Simulation summary

When the TiHoGe (001) surface (P4/nmm) (7.6 Å film) is calculated with PBEsol+DMFT (remark: 4f levels left out), the calculated band gap Eg is 0.00 eV.
When a neutral Ni vacancy (site 4 of 4) in YZr2Ni9 (P4/mmm) (48-atom cell) is calculated with r²SCAN (remark: doubtful), the electronic DOS in a window of about ±0.4 eV centered on the Fermi energy is 0.423 states/eV per atom.
We ran HISS on the AlNi2Mg (110) surface (Fm-3m) (4.1 Å film) and found that its electronic DOS in a window of about ±0.2 eV centered on the Fermi energy is 0.383 states/eV per atom.
When the (101) surface of Y3Ni2Zn (P4/mmm) (9.7 Å film) is calculated with HISS, the work function is 3.44 eV.
We ran r²SCAN on the Ni3Pt2 (110) surface (I4/mmm) (3.8 Å film) and found that its net magnetic moment μ is 0.71 Bohr magnetons per atom.
We ran vdW-DF-cx on Y4CoAg (C2/c) and found that its calculated band gap Eg is 0.00 eV.
We ran WC on the In3MgSr (100) surface (I-4m2) (9.3 Å film) and found that its E_surf is 0.80 J m-2.
When Cd2BaK2Te4 (C2/m) is calculated with HSE, the calculated Eg (direct) is 2.129 eV.
We ran SevenNet-l3i5 (machine-learned potential) on Al4Cu2WNb2 (Cm) and found that its heat of formation is -0.20 eV/atom.
We ran GGA-PBEsol on the (110) surface of Ti3MoRu2 (P4/mmm) (8.7 Å film) and found that its calculated band gap Eg is 0.00 eV.
When the Ni2CoMo2Si4 (11-20) surface (P-3m1) (5.6 Å film) is calculated with GGA-PBEsol, the electronic DOS in a window of about ±0.2 eV centered on the Fermi energy is 0.865 states/eV per atom.
When the (100) surface of Ca2LaIr (Pnma) (3.8 Å film) is calculated with HSE (remark: doubtful: it includes the strain energy of another functional's geometry), the E_surf is 0.57 J m-2.